Calculated properties

Task: estimate the r²SCAN's bands fitted to HSE06's (with spin-orbit coupling) result for silver orthogermanate (P42/n).
Answer: band gap used in the calculation (HSE06 with spin-orbit coupling) 1.49 eV

Q: What does r²SCANh give for Al5As3Se3 (Pmm2)?
A: The calculated minimum direct band gap is 2.18 eV, the calculated band gap with SOC is 2.17 eV, the density is 3.75 g/cc and the E_hull (compound itself excluded from the hull) is 7 meV per atom.